Al3As4Ga in Amm2, No. 38 / PET-OMat-S (machine-learned potential) / heat of formation -0.44 eV per atom